[revTPSS] Pb5Ga3 (Pmmm): N(E) within ~0.2 eV of E_F = 0.472 states/eV per atom